Calculated properties

- Y3GaAlN5 (Cm): DFT (PBEsol) avg. NN distance at the Y site (5 neighbors) 2.348 Å